First-principles data

Q: What does ωB97X-D3(BJ) give for the gas-phase abstraction Sc(Me-amd)3 + H → Sc(CH3NC(CH3)NCH2)(Me-amd)2 + H2 (Me-amd: N,N'-dimethylacetamidinate)?
A: The activation entropy at 298 K and 1 bar (from separated reactants, doublet path) is -93.7 J/(mol K) and the zero-point contribution to the activation enthalpy (from separated reactants, doublet path) is -5.1 kJ/mol.

Q: What does r2SCAN with HSE06 band edges + a polaron self-interaction correction give for a Cu<sub>Zn</sub> center in MgZn<sub>7</sub>Se<sub>8</sub> (F-43m) (an ordered alloy, on the 4b site with 4 Se neighbours at a mean 2.47 Å) (remark: this method missed its lab check on levels)?
A: The zero phonon line (electron capture at charge 0) is 1.28 eV, the relaxation energy (electron capture at charge 0) is 0.18 eV, the mean phonon energy (electron capture at charge 0) is 22 meV, the lower bound on the Huang Rhys factor (electron capture at charge 0) is 8.0, the classical barrier to nonradiative capture (electron capture at charge 0) is 1.72 eV and the emission width at 300 K (electron capture at charge 0) is 0.23 eV.